Computed values

[r2SCAN+rVV10] α-cristobalite SiO2(101) with 4.9 single silanols per nm², band of the antisymmetric C-H stretch of CH3 bonded to N (the higher in wavenumber of 2 such; 2 modes per cell) at the reacting site before the step O-Hf(C5H5)(NMe2)(OH)* + H2O → O-Hf(C5H5)(OH)2* + HNMe2 (earlier: HfCp(NMe2)3 binds at O-H and loses NMe2 as HNMe2, then H2O replaces the grafted group's NMe2 with OH, releasing HNMe2), 1.6 nm² cell (remark: not checked against measurements): infrared intensity (per cell, field normal to the surface) = 2.1 km/mol